crystal	space group	case	functional	remark	result
KMnF3	I4/mcm	+3% uniaxial strain along [001], other dimensions held	DFT-PBEsol	not the ground state	mean distance to the nearest neighbour 2.250 Å; shortest distance from F to its first shell of neighbours 2.099 Å; longest distance from F to its first shell of neighbours 2.167 Å
RhBiSe	P213	ε_biax = +3% in the (111) plane	DFT-PBEsol	-	volume 21.3 Å³ per atom